DFT results

Crystal; Case; Method; Remark; Transition level below conduction band (+1/-1) [eV]
amorphous InGaZnO₄ (quenching rate = 270 K/ps) with one O atom replaced by N; at an O site originally bonded to Ga at 1.84 Å, Zn at 1.98 Å, Zn at 2.15 Å, In at 2.20 Å; r²SCAN; "a learned potential made the glass; not checked against measurements, and a related check on crystals missed; the RPA puts such levels lower in energy; one site in one model"; 0.93